{"formula": "largely disordered LaPt in contact with amorphous Al₂O₃, interfacial oxygen 2 nm⁻²", "xc": "r²SCAN", "remark": "a learned potential made the glass; this method failed its lab check", "WF_eff [eV]": 3.238}